{"compound": "TaHfO3N", "space_group": "P21", "method": "r2SCAN", "density [g/cm³]": 10.73, "decomposition energy (negative if stable) [meV/atom]": 112, "cohesive energy of the solid [eV per atom]": 7.48}
{"compound": "NiBa2PoO6", "space_group": "C2/m", "method": "r2SCAN+U", "density [g/cm³]": 7.16, "decomposition energy (negative if stable) [meV/atom]": 16}